HSE06 hybrid DFT predicts that Ru2LaSrSi2 [P4mm, tetragonal] has a lowest zone-center optical phonon frequency (negative if imaginary) of 97.77 1/cm.
DFT (PBEsol) gives BaFCl [P4/nmm, tetragonal] a lowest zone-center optical phonon frequency (negative if imaginary) of 80.78 1/cm, an average high-frequency dielectric constant of 3.072, a static refractive index n(0) averaged over directions of 1.753 and a birefringence Δn (ne − no) of -0.013. In the lab, it shows a refractive index of 1.64 (tetragonal, single value).
DFT (PBEsol) gives calcium carbide (CaC2) [I4/mmm, tetragonal] (-3.6% (110) biaxial strain, out-of-plane dimension fixed) a lowest zone-center optical phonon frequency (negative if imaginary) of 210.1 1/cm, an average high-frequency dielectric constant of 4.507 and a static refractive index n(0) averaged over directions of 2.123. In experiments on unstrained CaC2 (tetragonal, I4/mmm), the refractive index is 1.75 (at 589 nm, single value).
DFT (PBEsol) predicts that SnCr2C [R3m, rhombohedral] has a lowest zone-center optical phonon frequency (negative if imaginary) of 100.0 1/cm.
DFT (PBEsol) predicts that Al2InSb3 [Imm2, orthorhombic] (strained +2.25% in shear between [010] and [100]) has a lowest zone-center optical phonon frequency (negative if imaginary) of 48.22 1/cm.
DFT-LDA predicts that L12 Cu3Ag has a lowest zone-center optical phonon frequency (negative if imaginary) of 143.1 1/cm.
PET-OMat-S (machine-learned potential) predicts that Al4CoZnO8 [F-43m, cubic] has a lowest zone-center optical phonon frequency (negative if imaginary) of 185.7 1/cm.
PET-OMat-S (machine-learned potential) predicts that V2AgScO7 [C2, monoclinic] has a lowest zone-center optical phonon frequency (negative if imaginary) of 31.80 1/cm.
rVV10 predicts that C2H6IP [Pbca, orthorhombic] has a lowest zone-center optical phonon frequency (negative if imaginary) of 15.95 1/cm.
DFT (PBEsol) gives In4C2SSe [I-4] a lowest zone-center optical phonon frequency (negative if imaginary) of 65.50 1/cm.
EAM (force field) predicts that Pt3Ag7 [Amm2] has a lowest zone-center optical phonon frequency (negative if imaginary) of 63.53 1/cm.
r2SCAN meta-GGA gives InFeSc2 [P4/mmm, tetragonal] a lowest zone-center optical phonon frequency (negative if imaginary) of 120.8 1/cm, a reflectivity at 589 nm of 47.79 %, an optical constant n at 589 nm of 3.408, a k (589 nm) of 2.584, an optical constant n at 193 nm of 0.922 and a k (193 nm) of 2.046.
MACE-MPA-0 (machine-learned potential) gives In3AsS3 [Cm, monoclinic] a lowest zone-center optical phonon frequency (negative if imaginary) of 39.07 1/cm.
MACE-MPA-0 (machine-learned potential) predicts that HfGeO4 [P21/c] has a lowest zone-center optical phonon frequency (negative if imaginary) of 70.08 1/cm.
SevenNet-l3i5 (machine-learned potential) predicts that TiWSr2O6 [C2/m, monoclinic] has a lowest zone-center optical phonon frequency (negative if imaginary) of 41.92 1/cm.
SevenNet-0 (machine-learned potential) gives Ba2Lu2S5 [Ima2] a lowest zone-center optical phonon frequency (negative if imaginary) of 44.24 1/cm.